Simulation summary

According to one-shot HSE06 on r2SCAN+rVV10 orbitals and geometries, a freestanding (001)-oriented ZrO₂ thin film 4 cation layers thick, cut from the ferroelectric orthorhombic Pca2_1 phase (polar c axis, 1 O²⁻ moved from the negative face to the positive face per 1×2 surface supercell of 53 Å²) (remark: not checked against measurements; it may have no barrier to the lower form; only metastable; the k-mesh can miss a band edge) has a surface ionization energy at the positive end of the polarization of 7.21 eV, an ionization potential (IP) of the negative polar face of 8.08 eV, an electron affinity E_vac − EC on the side with positive bound polarization charge of 2.80 eV, an electron affinity (negative polarization face) of 3.67 eV and a theoretical band gap (counting any surface states) of 4.41 eV. At the r2SCAN+rVV10 level, a freestanding (100)-oriented Hf₀.₅Zr₀.₅O₂ thin film 8 cation layers thick, cut from the ferroelectric orthorhombic Pca2_1 phase (bare faces, alternately stacked Hf and Zr planes, polar direction parallel to c) (remark: the same calculation in HSE06 missed its lab check; the k-mesh can miss a band edge) shows an E_vac − E_VBM(bulk) at the positive polar surface of 7.75 eV and a depth of the bulk valence band maximum below the vacuum level of the negative polar face of 8.05 eV. At the one-shot HSE06 on r2SCAN+rVV10 orbitals and geometries level, a freestanding (110)-oriented HfO₂ thin film 8 cation layers thick, cut from the ferroelectric orthorhombic Pca2_1 phase (polar axis [001], 1 added O (peroxo) per side per 36 Å² cell) (remark: not checked against measurements; the k-mesh can miss a band edge) shows an IE (higher-E_vac face) of 7.74 eV, an E_vac − E_VBM at the surface with the lower E_vac of 5.91 eV, an electron affinity (EA) at the higher-vacuum-level face of 3.53 eV, an electron affinity (EA) on the lower-vacuum-level side of 1.70 eV and a theoretical band gap (counting any surface states) of 4.21 eV.